{"formula": "SiH3/Mo(321)", "case": "1.11 nm² cell", "xc": "RPBE//rev-vdW-DF2", "adlayer formation energy per adsorbate at 0.9/nm², with gaseous SiH4 and H2 as reference states [eV]": -1.89, "adlayer formation energy per adsorbate at 2.7/nm², with gaseous SiH4 and H2 as reference states [eV]": -1.90, "adlayer formation energy per adsorbate at 7.2/nm², with gaseous SiH4 and H2 as reference states [eV]": -1.33, "adlayer formation energy per adsorbate at 8.1/nm², with gaseous SiH4 and H2 as reference states [eV]": -1.13, "adlayer formation energy per adsorbate at 10.8/nm², with gaseous SiH4 and H2 as reference states [eV]": -0.46}
{"formula": "SiPh(OMe)3 adsorbed on bare W(110)", "case": "coverage 0.67 per nm², intact", "xc": "r2SCAN+rVV10", "deformation energy of the surface [eV]": 0.39, "deformation energy of the adsorbate [eV]": 2.24, "adsorbate-surface interaction energy relative to the deformed fragments [eV]": -7.35, "nonlocal correlation contribution to the adsorption energy (dispersion) [eV]": -1.26}
{"formula": "NiSi", "sg": "Pnma", "case": "interstitial He (He(i)) diffusion, on the way He takes a site of Si and pushes that atom out", "xc": "r²SCAN", "remark": "not checked against measurements", "classical migration barrier in the [010] direction (no zero-point correction) [eV]": 0.85, "Em along [010] (with ZPE) [eV]": 0.80}
{"formula": "HfZrO4", "sg": "Cmmm", "case": "La(Hf) defect", "xc": "DD-RSH-CAM", "remark": "a lower state may be missing; this method missed its lab check on levels", "emission linewidth at 300 K for electron capture by the 0 charge state [eV]": 0.77}